Calculated properties

MgZn7Se8 (F-43m), Re-on-Zn substitution (Re_Zn), alloy with ordered site occupancy, 4b crystallographic site with 4 adjacent selenium atoms, 2.47 Å away on average by DFT-r2SCAN => d_min(Re–Se), q = 0 2.57 Å, Re off-site displacement, q = 0 0.01 Å